| Compound | Symmetry | System | Functional | Result |
|---|---|---|---|---|
| Pd2GeSi | P21 | +3% biaxial strain in the (100) plane, other dimensions held | DFT (PBE) | density of states within about 0.2 eV of the Fermi level 0.295 states/eV per atom |
| trigonal InBP₂ | #156 | +3% uniaxial deformation along [0001] | MS2 | density of states within about 0.2 eV of the Fermi level 0.085 states/eV per atom |
| hexagonal ReTiS₄ | #187 | - | LDA (VWN) | density of states within about 0.2 eV of the Fermi level 0.706 states/eV per atom |
| rhombohedral ordered NiGe₀.₂₅Si₀.₇₅ | #146 | +1.2% uniaxial deformation along [1-100] | DFT (PBE) | density of states within about 0.2 eV of the Fermi level 0.380 states/eV per atom; energy relative to the unstrained cell 0.586 meV/atom; uniaxial stress, positive in tension 1.393 GPa |